Simulation summary

YNiF6 in P-1 / r2SCAN+U / average partial charge on yttrium by Bader partitioning 2.44 e / average partial charge on nickel by Bader partitioning 1.80 e / average partial charge on fluorine by Bader partitioning -0.71 e
orthorhombic Cd2(SeO3)F2 in Pnma / r2SCAN meta-GGA / average partial charge on cadmium by Bader partitioning 1.46 e / average partial charge on selenium by Bader partitioning 2.10 e / average partial charge on oxygen by Bader partitioning -1.15 e / average partial charge on fluorine by Bader partitioning -0.78 e